Simulation summary

We ran DLPNO-CCSD(T)/CBS//B3LYP-D4 plus ωB97M-V/SMD solvation on the bond-cleaving attack of water, assisted by F⁻, on the Si–N bond of the Si3N4 cluster model SiF3-NHSiH3 in the aqueous phase (3 further explicit waters, etchant at 1 mol/L, associative path) (remark: this method missed its lab check) and found that its Gibbs energy of the third intermediate relative to the separated reactants (adduct, 25 °C) is -48.2 kJ/mol, its Gibbs energy of the fourth transition state relative to the separated reactants (Si-F breaks, 25 °C) is 26.9 kJ/mol, its Gibbs energy of the fourth intermediate relative to the separated reactants (adduct, 25 °C) is -11.1 kJ/mol, its Gibbs energy of the fifth transition state relative to the separated reactants (Si-O forms, 25 °C) is 9.2 kJ/mol, its Gibbs energy of the fifth intermediate relative to the separated reactants (adduct, 25 °C) is -9.6 kJ/mol and its Gibbs energy of the sixth transition state relative to the separated reactants (Si-N breaks and H transfer, 25 °C) is -0.8 kJ/mol.

We ran PBEsol ΔSCF on r2SCAN+rVV10 geometries on an As atom (bonded to 3 Rh of the surface) of reacted AsH3 (split into As (on Rh) and 3 × H (on Rh)) on clean Rh(111) surface (coverage 1.01 per nm²) (remark: not checked against measurements; other products may be lower) and found that its core-level As 3d5/2 binding-energy shift (relative to As bonded to 3 H in gaseous AsH3, after adding the adsorbate-free surface's work function) is -2.97 eV.

We ran r2SCAN+rVV10 on the reaction F* + H* → HF (ligand's removal by adsorbed hydrogen; following HF → F* + H*) on bare Ru(0001) (1.01 nm² cell) and found that its zero-point correction to the activation barrier is -0.09 eV and its zero-point correction to the reaction energy (to the separated products) is 0.04 eV.

We ran r2SCAN molecular dynamics on one impact of a neutral 25 eV He atom on clean W(100) surface (incident along the normal, on a line that passes 1.08 Å from W at the top and 1.44 Å from W 1.5 Å below the top, slab at 0 K, depths below the host's highest atom, negative above it) (remark: one trajectory, not a mean) and found that its depth of the projectile (at 0.4 fs) is -3.32 Å, its depth of the projectile (at 2.2 fs) is -2.67 Å, its depth of the projectile (at 4.1 fs) is -2.02 Å, its depth of the projectile (at 6 fs) is -1.37 Å, its depth of the projectile (at 8 fs) is -0.73 Å and its depth of the projectile (at 10.2 fs) is -0.13 Å.

We ran HSE06+D3(BJ) on an S vacancy near the interface of amorphous Al2O3 on monolayer MoS2 (1.5 Å into the monolayer MoS2 from interface 2, at a site bonded to 3 Mo) (remark: one site in one model) and found that its net spin moment (charge state 0) is 0.00 μB and its shortest distance across the vacancy, Mo-Mo (charge state 0) is 3.08 Å.

We ran DFT (PBEsol) on monoclinic (P21/c) ZrO2 with Y on 12.5% of the cation sites and Nb on 12.5% of the cation sites (stress-free, one quasi-random Zr24Y4Nb4O64 cell) (remark: not checked against measurements) and found that its shortest edge of the pseudocubic cell is 5.138 Å, its middle edge of the pseudocubic cell is 5.225 Å and its longest edge of the pseudocubic cell is 5.303 Å.

When the reaction H2* + F* → HF* + H* on Si-terminated tetragonal MoSi2(112) is calculated with rev-vdW-DF2 (remark: not checked against measurements), the reaction energy (each species adsorbed separately) is 1.00 eV.

We ran PBE0-D3(BJ)//ωB97X-D3(BJ) on the gas-phase ion-pair formation e⁻ + GaH(AsH3) → Ga(AsH3)⁺ + H⁻ + e⁻ (remark: not checked against measurements) and found that its thermochemical threshold energy at 0 K is 7.54 eV.

When the 36 In atoms in indium zinc oxide (amorphous, 1 In per 1 Zn) (defect-free, quenched sample 1) is calculated with r2SCAN meta-GGA (remark: not checked against measurements; a learned potential made the glass), the standard deviation over atoms of the initial-state In 1s shift is 0.24 eV, the lowest initial-state In 1s binding-energy shift (relative to their mean) is -0.63 eV and the highest initial-state In 1s binding-energy shift (relative to their mean) is 0.45 eV.

We ran PBEsol on HSE06 geometries on a Co substitutional on Ga (CoGa) in monoclinic gallium oxide (charge -1, spin 3/2, on the Ga site with 6 O at a mean 2.00 Å, about Cs symmetry, nucleus: Ga with 6 O at 1.89 to 2.12 Å, 3.02 Å from the atom with the most spin, mean of 2 alike) and found that its quadrupole coupling eQVzz/h of ⁶⁹Ga is -6.71 MHz and its net spin on the atom (in its Voronoi cell) is -0.001 electrons.

We ran ωB97M-V//r2SCAN+rVV10 on clean p(2×2) Ge(100) with tilted (buckled) surface dimers and adsorbed NO (coverage 0.78 per nm², intact) (remark: the same calculation in r2SCAN+rVV10 missed its lab check) and found that its adsorption energy (negative if bound) is -0.26 eV.

We ran HSE06 ΔSCF on r2SCAN geometries on a Ga atom (with a share of the trapped electrons; neighbours O at 1.85, 1.87 and 1.93 Å; nearest metal Ga at 2.38 Å; 4.27 Å from the defect) at interstitial H (charge -1; as a hydroxyl; nearest metals Ga at 2.2 Å, Ga at 2.4 Å, Zn at 2.4 Å, Zn at 2.6 Å and Zn at 2.7 Å) in gallium zinc oxide (amorphous, 1 Ga per 1 Zn) (remark: not checked against measurements; a learned potential made the glass; metals trap two of the electrons, and in HSE06 such forms are almost never as stable as charge +1; includes a lasting rearrangement of the glass; without the cell's charged background, about 0.2 eV higher per unit of positive charge) and found that its core-level Ga 2p binding-energy shift (relative to its element's mean in the defect-free film) is -0.35 eV.

We ran ωB97M-V//r2SCAN+rVV10 on the reaction Zn* + TMEDA(g) → Zn(TMEDA)* (TMEDA = tetramethylethylenediamine) at a top Zn atom (originally bonded to 5 F) on ZnF2 (110) (1.65 nm² cell) (remark: not checked against measurements) and found that its reaction energy of the ligand's uptake is -2.68 eV.

We ran DD-PBE0 on r2SCAN geometries on an additional ruthenium atom in the amorphous HfO2 matrix (charge +4, Fermi level at mid-gap, mean over cells' lowest sites) (remark: not checked against measurements; a learned potential made the glass) and found that its solution energy (against a free Ru atom) is -1.79 eV.

We ran CCSD(T)//ωB97X-D3(BJ) on the gas-phase dissociative ionization e⁻ + SiMeEt → SiEt + CH3⁺ + 2 e⁻ (remark: not checked against measurements) and found that its thermochemical threshold energy at 0 K is 12.95 eV.

We ran B2GP-PLYP-D3(BJ)//ωB97X-D3(BJ) on fragmentation of a free Al(PH3) molecule into PH3⁺ + Al⁻ by inelastic electron scattering (remark: not checked against measurements) and found that its thermochemical threshold energy at 0 K is 9.69 eV.

We ran r2SCAN+rVV10 on La-doped m-ZrO2 (P21/c), 6.25 cat% La, with 1.56% compensating O vacancies (clamped to the polar phase's (001) plane at -2% biaxial strain, in its own lowest orientation, one quasi-random Zr30La2O63 cell) and found that its volume per cation site is 34.47 Å³ and its mean in-plane stress (positive if tensile) is -8.7 GPa.

When one He atom in Si44N62H26 model of a-SiN:H with 20% hydrogen content (at one cell's lowest site, centred 2.18 Å from the nearest atom of the undisturbed glass, closest contact He to H 2.25 Å) is calculated with PBE0-D3(BJ) on r2SCAN+rVV10 geometries (remark: not checked against measurements; the glass is a bond-switching model), the solution energy (from the free gas, negative if bound) is 0.04 eV.

We ran r2SCAN+rVV10 on monoclinic (P21/c) ZrO2 with Se on 1.56% of the anion sites (stress-free, Zr32O63Se cell) and found that its mean Bader charge of Zr is 2.67 e, its mean Bader charge of O is -1.34 e and its mean Bader charge of Se is -1.02 e.

When an O atom (bonded to 4 In; 3.85 Å from the defect) at an O vacancy (charge +2; the missing O was bonded to 2 In and 2 Ga; nearest metals In at 2.2 Å, Ga at 2.4 Å, In at 2.5 Å, Ga at 2.6 Å and Ga at 3.4 Å) in indium gallium oxide (amorphous, 3 In per 1 Ga) is calculated with r2SCAN meta-GGA (remark: such values missed their lab check; a learned potential made the glass; includes a lasting rearrangement of the glass), the quadrupole coupling C_Q of ¹⁷O is -1.49 MHz and the field-gradient asymmetry η is 0.73.

When a vacancy on the Ni sublattice (VNi) in Ni5Al3 (Cmmm, #65) (the 4h Ni site, with the a axis shorter than b) is calculated with RPBE + dilute-defect thermodynamics (remark: not checked against measurements), the effective formation energy at low temperature (stoichiometric crystal) is 0.97 eV.

We ran CCSD(T)//PBE0-D3(BJ) on the gas-phase reaction WO2I2 + H2 → WO2HI + HI (remark: not checked against measurements) and found that its reaction enthalpy at 298 K is 123.1 kJ/mol.

When the aqueous-phase ligand exchange [Cu(H2O)4]⁺ + C3H6NO2⁻ → [Cu(C3H6NO2)(H2O)] + 3 H2O (ligand, in any protonation state: L-alaninate) is calculated with PBE0-D3(BJ)/SMD//B3LYP-D4 with 12 explicit outer waters (remark: the same calculation in ωB97M-V/SMD missed its lab check; the method's mean absolute error on like measurements is 2.2 log units), the log10 of the binding constant at 25 °C is 8.3.

When the reaction O-H* + BCl3 → O-BCl2* + HCl (first ligand exchange) on Si(100)-2×1 surface with one OH and one H per dimer and all OH groups aligned on one side of the row (1.18 nm² cell) is calculated with r2SCAN+rVV10 (remark: its k-points omit Γ, so the gap may be too wide), the lowest unoccupied level of the slab (after the step, with any gaseous product gone, relative to vacuum) is -3.71 eV.